With B3LYP-D4/C-PCM with no outer waters, we obtain for the aqueous species Ga(C₅H₈NO₂)(H₂O)₄²⁺ (octahedral, singlet, ligand bound by 1 amine N and 1 carboxyl O; ligand, in any protonation state: L-prolinate) a bond length from Ga to the ligand's carboxyl O of 1.926 Å, a bond length from Ga to the ligand's amine N of 2.039 Å, a shortest bond length from Ga to water of 2.025 Å and a longest bond length from Ga to water of 2.049 Å.